We ran r²SCAN on HSE06 geometries on a lithium–titanium defect pair (Li_Ga–Ti_Ga) in beta-gallia (+2 charge state, S = 3/2, on a 4-fold coordinated Ga site (mean Ga–O distance 1.84 Å) and a 6-fold one (mean Ga–O distance 2.00 Å), near-Cs symmetry) (remark: the ground state is unsure) and found that its total spin population on the Ga atoms is -0.06 electrons, its total spin population on the Li atoms is -0.01 electrons, its total spin population on the O atoms is 3.07 electrons and its total spin population on the Ti atoms is 0.00 electrons.

When iridium in an interstitial position (Ir_i) in gallium(III) nitride (Q = 0, S = 1/2, point group ~Cs) is calculated with HSE06, the total spin population on the Ga atoms is 0.02 electrons, the total spin population on the Ir atoms is 0.52 electrons and the total spin population on the N atoms is 0.46 electrons.